Al2 Ga1 N3 (space group Immm, #71), -0.75% equibiaxial strain in (010) by r²SCAN -> d_max from Ga to its first coordination shell 2.073 angstrom, εzz (z normal to the (010) plane) 0.666 %
Ga1 N2 Sc1 (space group P2/m, #10), -1.2% equibiaxial strain in (100) by HSE -> d_max from Ga to its first coordination shell 2.219 angstrom, εzz (z normal to the (100) plane) 0.822 %
Ga4 O7 Sr1 (space group C2/c, #15), under uniaxial strain of +1.5% in the [010] direction by r²SCAN -> d_max from Ga to its first coordination shell 1.889 angstrom, average lateral strain -0.410 %
Br2 Ga1 I1 (space group P-1, #2), at p = 6 GPa by HSE06+D3 -> d_max from Ga to its first coordination shell 2.274 angstrom, volumetric strain -29.53 %
GaCl2I (space group P-1), at 0.5 GPa by HSE06+D3 -> d_max from Ga to its first coordination shell 2.136 angstrom, volumetric strain -6.957 %
Al1 Ga5 P4 Sb2 (space group Pmm2, #25), +0.75% equibiaxial strain in (001) by HSE -> d_max from Ga to its first coordination shell 2.615 angstrom, εzz (z normal to the (001) plane) -0.654 %
GaIn3As4 (space group P2/m), at 1.5 GPa by r²SCAN -> d_max from Ga to its first coordination shell 2.737 angstrom, volumetric strain -1.958 %
Al4 Ga1 N5 (space group Imm2, #44), under uniaxial strain of +1% in the [100] direction by r²SCAN -> d_max from Ga to its first coordination shell 1.957 angstrom, average lateral strain -0.239 %
Al3 As3 Ga2 Sb2 (space group Cm, #8), +1% equibiaxial strain in (001) by HSE -> d_max from Ga to its first coordination shell 2.637 angstrom, εzz (z normal to the (001) plane) -0.731 %
Ga1 In1 V10 (space group C2/m, #12), +1% equibiaxial strain in (100) by r²SCAN -> d_max from Ga to its first coordination shell 3.128 angstrom, εzz (z normal to the (100) plane) -0.882 %
Al3 Fe2 Ga1 (space group C2, #5), -0.5% equibiaxial strain in (001) by r²SCAN -> d_max from Ga to its first coordination shell 2.660 angstrom, εzz (z normal to the (001) plane) 0.235 %
In2Ga2AsSb3 (space group Pmm2), +1% biaxial strain in the (100) plane by r²SCAN -> d_max from Ga to its first coordination shell 2.685 angstrom, εzz (z normal to the (100) plane) -0.598 %
Bi1 Ga1 O3 (space group Cm, #8), +1% equibiaxial strain in (001) by HSE -> d_max from Ga to its first coordination shell 2.011 angstrom, εzz (z normal to the (001) plane) -0.784 %
InGaSe2Te (space group Cm), -1.5% biaxial strain in the (001) plane by r²SCAN+D3(BJ) -> d_max from Ga to its first coordination shell 2.626 angstrom, εzz (z normal to the (001) plane) 0.903 %
Al1 Ba1 Ga1 Se4 (space group Ama2, #40), under uniaxial strain of +3% in the [001] direction by r²SCAN -> d_max from Ga to its first coordination shell 2.458 angstrom, average lateral strain -0.706 %
AlInGaBAs4 (space group Pm), at 6 GPa by HSE -> d_max from Ga to its first coordination shell 2.467 angstrom, volumetric strain -6.482 %
Ga4 P1 Sb3 (space group Cm, #8), -1.6% equibiaxial strain in (001) by r²SCAN -> d_max from Ga to its first coordination shell 2.668 angstrom, εzz (z normal to the (001) plane) 1.091 %
As3 Ga1 In4 P2 (space group Imm2, #44), +3% equibiaxial strain in (001) by r²SCAN -> d_max from Ga to its first coordination shell 2.522 angstrom, εzz (z normal to the (001) plane) -3.200 %
Cu1 Ga1 Se1 Te1 (space group I212121, #24), +0.8% equibiaxial strain in (100) by r²SCAN -> d_max from Ga to its first coordination shell 2.618 angstrom, εzz (z normal to the (100) plane) -0.894 %
Ga1 P1 Sc2 (space group Cmcm, #63) by r²SCAN -> d_max from Ga to its first coordination shell 3.129 angstrom
Ag1 Ga1 Se1 Te1 (space group Cc, #9), at p = 6 GPa by HSE -> d_max from Ga to its first coordination shell 2.559 angstrom, volumetric strain -9.231 %
Ga3 In1 N4 (space group Pmm2, #25) by r²SCAN -> d_max from Ga to its first coordination shell 1.984 angstrom
In3GaP3As (space group Amm2), +3% biaxial strain in the (001) plane by HSE -> d_max from Ga to its first coordination shell 2.531 angstrom, εzz (z normal to the (001) plane) -3.114 %
Ga1 N4 Sc2 Y1 (space group Cmmm, #65) by r²SCAN -> d_max from Ga to its first coordination shell 2.309 angstrom